gaseous NiI | ωB97M-V//PBE0-D3(BJ) (remark: spin-orbit coupling is treated only roughly) | electronic ground-state spin multiplicity 2
gaseous InMe2(AsH3)⁻, anion of: (arsine)dimethylindium | ωB97M-V//ωB97X-D3(BJ) | ground state multiplicity M 1
gaseous WO2Br⁺, cation of: bromodioxotungsten | ωB97M-V//ωB97X-D3(BJ) | ground state multiplicity M 1
gaseous CoCp(PH3), name: (cyclopentadienyl)(phosphine)cobalt | ωB97M-V//ωB97X-D3(BJ) | ground state multiplicity M 3
gaseous Ta(NEt2)⁺, rearranged, cation of: (diethylamido)tantalum | ωB97M-V//ωB97X-D3(BJ) (remark: a ground state's spin is unsure) | ground state multiplicity M 4
gaseous TeBr⁻, anion of: tellurium monobromide | ωB97M-V//ωB97X-D3(BJ) | ground state multiplicity M 1
gaseous V(SH)4⁺, cation of: tetrakis(sulfanyl)vanadium | ωB97M-V//ωB97X-D3(BJ) | ground state multiplicity M 1
gaseous MoCpMe(CO)3 | ωB97M-V//PBE0-D3(BJ) | electronic ground-state spin multiplicity 1